Computed values

r²SCAN+U+V (U and V by linear response) run on orthorhombic Ba2 Cr1 S4 (No. 62), element: Cr finished: band gap by r2SCAN+U+V = 1.23 eV
r²SCAN+U+V (U and V by linear response) run on triclinic I2 Nb1 Te2 (No. 2), element: Nb finished: band gap by r2SCAN+U+V = 1.03 eV